Calculated properties

Task: estimate the optPBE-vdW result for a (100) film of Pd2Au2Bi (about 14 Å thick (on the ordered crystal's own axes), with Pt for the outermost Au).
Answer: theoretical band gap 0.00 eV